Within SevenNet-0 (machine-learned potential), rhombohedral LaIn₂ScO₆ (R3) is found to have a bulk modulus of 132 GPa.
tetragonal HfTi₂N₂O (I4mm) was studied in PBEsol, where its bulk modulus equals 264 GPa.
rhombohedral ordered Mg₀.₅Zn₀.₅Sn₀.₅Ge₀.₅O₃ (R3) was studied in rigid-ion Morse (force field), where its bulk modulus equals 168 GPa.
Within SevenNet-l3i5 (machine-learned potential), CdZnO2 (Pmc21) is found to have a bulk modulus of 112 GPa.
Within PBE+D3(BJ), tetragonal Si₅C₃Ge₂ (I4̄m2) is found to have a bulk modulus of 138 GPa.
Within LDA, InNbSe2Te2 (P2/m) is found to have a bulk modulus of 48 GPa.
Within PET-MAD-S 1.6 (machine-learned potential), monoclinic ordered In₀.₄Ga₀.₆P (Cm) is found to have a bulk modulus of 72 GPa.
Within SevenNet-l3i5 (machine-learned potential), orthorhombic TiTaO₄ (Pmn2₁) is found to have a bulk modulus of 163 GPa.